Calculated properties

| compound | method | remark | result |
|---|---|---|---|
| interstitial H in non-crystalline In-Sc oxide of metal ratio In:Sc = 5:1 | HSE06 (relaxed in HSE06) | a learned potential made the glass; not checked against measurements; leaves out levels buried in the valence band; some of its traps are shallow in r2SCAN, and may ionise in a larger cell | site-to-site scatter (1σ) of the occupied KS defect level, charge state -1, hydroxyl and two trapped electrons 0.24 eV |
| oxygen vacancy (V_O) in amorphous tin zinc oxide with Sn:Zn = 1:2 | HISS | a learned potential made the glass; leaves out levels buried in the valence band; some of its traps are shallow in r2SCAN, and may ionise in a larger cell | standard deviation across sites of the occupied Kohn–Sham defect state energy, in the 0 charge state 0.42 eV |
| oxygen vacancy (V_O) in amorphous indium antimony oxide with In:Sb = 5:1 | DD-PBE0 | a learned potential made the glass; leaves out levels buried in the valence band; some of its traps are shallow in r2SCAN, and may ionise in a larger cell | standard deviation across sites of the occupied Kohn–Sham defect state energy, in the 0 charge state 0.41 eV |
| interstitial H in amorphous In-Si oxide (In:Si = 5:1) | DD-PBE0 | a learned potential made the glass; not checked against measurements; leaves out levels buried in the valence band; some of its traps are shallow in r2SCAN, and may ionise in a larger cell | site-to-site scatter (1σ) of the occupied KS defect level, charge state -1, hydroxyl and two trapped electrons 0.39 eV |